Formula  Symmetry  System  Functional  Remark  Result
molybdenum silicide (Mo2Si)  P-31m  ε_biax = +0.75% in the (0001) plane  DFT-r2SCAN  -  density of states within about 0.2 eV of the Fermi level 0.429 states/eV per atom; energy relative to the unstrained cell 0.966 meV/atom; mean in-plane stress, positive in tension 1.287 GPa
YNiIn  P-62m  +3% biaxial strain in the (10-10) plane, other dimensions held  DFT-PBEsol  -  density of states within about 0.2 eV of the Fermi level 0.832 states/eV per atom; mean in-plane stress, positive in tension 5.479 GPa
vanadium platinum boride (V2Pt6B)  Fm-3m  -  GAM  -  density of states within about 0.2 eV of the Fermi level 1.125 states/eV per atom; spin polarisation near the Fermi level 96.19 %; largest spin moment on one atom 2.229 μB
lanthanum gold zinc silicide (LaAuZn2Si)  Imm2  -  vdW-DF3-opt1  -  density of states within about 0.2 eV of the Fermi level 0.353 states/eV per atom
intermetallic CrFe2Ni5  I4/mmm  -  DFT-PBEsol  doubtful  density of states within about 0.2 eV of the Fermi level 0.876 states/eV per atom; spin polarisation near the Fermi level -62.86 %; shear modulus (Hill average) 110.5 GPa; Young's modulus (Hill average) 282.6 GPa; elastic constant C11 378.3 GPa; elastic constant C12 77.36 GPa
Co3Ge2S2  R-3m  sheared by +6.75% between the [0001] and [1-100] axes  AM05  -  density of states within about 0.2 eV of the Fermi level 0.693 states/eV per atom; largest spin moment on one atom 0.001 μB
calcium tin sulfide (CaSnS3)  Pm-3m  under 12 GPa  vdW-DF-cx  -  density of states within about 0.2 eV of the Fermi level 0.362 states/eV per atom; shear modulus (Hill average) 38.10 GPa; Young's modulus (Hill average) 102.4 GPa; elastic constant C11 223.4 GPa; elastic constant C12 51.76 GPa; elastic constant C44 20.56 GPa
manganese rhodium germanide (Mn2Rh3Ge)  P-3m1  under 6 GPa  MS-PBEl  -  density of states within about 0.2 eV of the Fermi level 0.239 states/eV per atom; spin polarisation near the Fermi level 91.52 %; largest spin moment on one atom 3.780 μB